{"formula": "near-interface Si vacancy in Si3N4/Si(001)", "case": "2.5 Å from interface 2 into the Si, bonded to 4 Si atoms", "xc": "HISS", "remark": "one site in one model; includes a wider rearrangement of the stack; not converged with the cell's size; the same calculation in HSE06 missed its lab check", "thermodynamic transition level ε(0/-1) relative to the Si valence band maximum [eV]": 1.38}
{"formula": "hafnon (hafnium orthosilicate)", "case": "point defect Ru_i", "xc": "HSE06 hybrid DFT", "nearest-neighbour Ru–O distance, charge state +4 [angstrom]": 1.94, "nearest-neighbour Ru–O distance, charge state +3 [angstrom]": 1.98, "nearest-neighbour Ru–O distance, charge state +2 [angstrom]": 2.03, "nearest-neighbour Ru–O distance, charge state +1 [angstrom]": 2.04, "nearest-neighbour Ru–O distance, charge state 0 [angstrom]": 2.02, "nearest-neighbour Ru–O distance, charge state -2 [angstrom]": 2.05}
{"formula": "Cu2O(100) with 5.6×10¹⁴ cm⁻² bridging OH (copper native oxide model)", "case": "reaction [C2H5O]* + Hf(NMe2)4 → NMe2* + [C2H5O]Hf(NMe2)3 (Hf(NMe2)4 = tetrakis(dimethylamido)hafnium) at a full inhibitor layer of ethanol (bound by EtOH + OH* → C2H5O* + H2O; 5.6 per nm²), lateral cell area: 1.43 nm²", "xc": "r2SCAN+rVV10", "remark": "not checked against measurements", "reaction energy from the separated reactants to the separated products [eV]": 0.40}
{"formula": "RuHfP", "sg": "P-62m, No. 189", "xc": "r2SCAN meta-GGA", "lattice parameter a [angstrom]": 6.397, "unit cell dimension c [angstrom]": 3.780, "observed": "a = 6.414, c = 3.753 Å (ordered Fe2P type)"}
{"formula": "TaN", "sg": "P-6m2", "case": "cleavage on the (11-20) plane, WC-type structure, with a stepped cut in a cell of 2.88 × 10.17 Å", "xc": "r2SCAN meta-GGA", "remark": "not checked against measurements; r2SCAN probably overstates the clean faces' magnetism", "Griffith work of fracture after relaxation (both fracture surfaces together, lowest-energy structure identified by r2SCAN) [J/m2]": 6.49}
{"formula": "reaction Si2Cl6* → SiCl2SiCl3* + Cl* on Si-terminated CoSi2(111) precovered with 2.0 Co(Cp) per nm²", "case": "simulation cell of 1.49 nm² in the surface plane", "xc": "harmonic transition-state theory on optB88-vdW//rev-vdW-DF2", "remark": "the same calculation in rev-vdW-DF2 missed its lab check on clean surfaces' barriers; the barrier may be too low, as DFT didn't follow the whole path", "base-10 logarithm of the forward reaction rate constant in s⁻¹ at 200 °C": 5.3, "base-10 logarithm of the forward reaction rate constant in s⁻¹ at 300 °C": 6.8, "base-10 logarithm of the forward reaction rate constant in s⁻¹ at 400 °C": 7.8, "log10(k_rev/s⁻¹) at 300 °C, per site at unit coverages": -6.0, "log10(reaction probability per collision from the gas) at 300 °C, site blocking by the layer ignored": -2.7}
{"formula": "dissociative ionization of gaseous BFCl into BF + Cl⁺ + 2 e⁻ by electron impact", "xc": "ωB97M-V//ωB97X-D3(BJ)", "remark": "not checked against measurements", "thermodynamic threshold energy at 0 K [eV]": 15.74}
{"formula": "In2O3 (Ia-3) with Sc on 3.12% of the In sites (9.5×10²⁰ cm⁻³)", "case": "periodic array of neutral dopants, site beside 6 O, at the undoped r2SCAN lattice, site symmetry 2, no spin-orbit coupling", "xc": "TASK on r2SCAN geometries", "remark": "not checked against measurements; another form is close in energy, and other methods may prefer it", "E_V(doped) − E_V(undoped) with the host cores aligned [eV]": -0.003, "spectral weight P_Km(k) of the valence band edge state [%]": 96, "Sc share of the VB edge [%]": 0.1, "shift of the conduction band minimum on doping, referenced to the host atomic cores [eV]": 0.093, "unfolded spectral weight of the conduction band minimum [%]": 98, "Sc contribution to the conduction band minimum [%]": 0.5}
{"formula": "reaction W(CH3C(CH2)(CH3)N)* → W* + CH3C(CH2)(CH3)N* on Si-terminated tetragonal WSi2(112)", "xc": "optB88-vdW//rev-vdW-DF2", "remark": "the same calculation in rev-vdW-DF2 missed its lab check; the saddle has no imaginary mode on a rigid slab; the barrier may be too low, as DFT didn't follow the whole path; a much lower path may exist; an earlier saddle may be higher", "energy barrier for the surface reaction from the adsorbed initial state [eV]": 1.57}
{"formula": "bond scission of adsorbed N(CH3)2 that gives CH3NCH2* and H* on tungsten (110)", "xc": "harmonic transition-state theory on RPBE//rev-vdW-DF2", "base-10 logarithm of the forward reaction rate constant in s⁻¹ at 200 °C": 8.1, "base-10 logarithm of the forward reaction rate constant in s⁻¹ at 300 °C": 8.9, "base-10 logarithm of the forward reaction rate constant in s⁻¹ at 400 °C": 9.5, "log10(k_rev/s⁻¹) at 300 °C, per site at unit coverages": 0.6}
{"formula": "a-Al2O3 with an OH site density of 7.2 sites/nm²", "case": "reaction Mo(C6H6)2 → Mo(C6H6)* + C6H6 at a full inhibitor layer of acetic acid (bound by AcOH + OH* → C2H3O2* + H2O; 5.4 per nm²), lateral cell area: 1.11 nm²", "xc": "rev-vdW-DF2//r2SCAN+rVV10", "remark": "not checked against measurements; a structure isn't fully relaxed; from a constrained structure, not a true saddle; one patch of a glass that a learned potential made; the reference layer relaxed to a lower form; the slab has a lower form; the true top may be higher", "energy of the transition state with respect to the separated reactants [eV]": 3.45, "E_TS(inhibited) − E_TS(uninhibited), each at its best site [eV]": 2.38}
{"formula": "single gas-phase pair of neutral H and Rb atoms", "case": "head-on approach along the lowest potential curve found, at the stated c.m. energy", "xc": "scalar-relativistic CCSD(T)", "remark": "not checked against measurements; less sure, as one determinant describes the pair poorly", "minimum interatomic separation R_min in a collision at 30 eV [angstrom]": 0.763}